Simulation summary

corundum (Al2O3), Ga substituting for Al paired with Cl substituting for O, charge +2, spin 1/2, about C1 symmetry, nucleus: Al with 6 O at 1.81 to 2.02 Å, 1.86 Å from the atom with the most spin by HSE06 hybrid DFT (remark: the isotropic part lacks core polarization) => smallest-magnitude principal component of A(²⁷Al) -25.9 MHz, aluminum-27 A-tensor principal value ranked second by magnitude -28.3 MHz, ²⁷Al principal hyperfine constant A_ii (largest in magnitude) -28.5 MHz
AlN, Ca substituting for Al paired with C substituting for N, charge -1, spin 1/2, about C3v symmetry, nucleus: Al with 4 N at 1.87 to 1.89 Å, 4.16 Å from the atom with the most spin, mean of 6 alike by HSE06 hybrid DFT (remark: the isotropic part lacks core polarization) => smallest-magnitude principal component of A(²⁷Al) 0.32 MHz, aluminum-27 A-tensor principal value ranked second by magnitude 0.75 MHz, ²⁷Al principal hyperfine constant A_ii (largest in magnitude) 1.95 MHz